V11Mn (Immm) / DFT-PBEsol / mean atomic volume 13 Å³/atom